First-principles data

With r²SCAN, we obtain for an added Pd atom in a-Cu<sub>50</sub>Zr<sub>50</sub> (relaxed from the largest voids, site-averaged) (remark: a learned potential made the glass) a Bader charge of Pd (at rest) of -1.68 e, a Bader volume of Pd (at rest) of 22.2 Å³, a magnetic moment of Pd (at rest) of 0 μB and a distance from Pd to its nearest atom (at rest) of 2.51 Å.
Calculations on Pd on Ti's site in Ti2CN (I41/amd) (an ordered alloy) with r²SCAN yield a Bader charge of Pd of 0.42 e, a magnetic moment of Pd of 0 μB, a relaxation volume of 3.6 Å³, a shortest Pd-C distance of 2.03 Å and a shortest Pd-N distance of 2.35 Å.
Calculations on Pd on Hf's site in amorphous Hf41Si11N48 (mean over sites) with r²SCAN (remark: a learned potential made the glass) yield a Bader charge of Pd of -0.20 e, a Bader volume of Pd of 18.9 Å³, a magnetic moment of Pd of 0 μB and a distance from Pd to its nearest atom of 2.21 Å.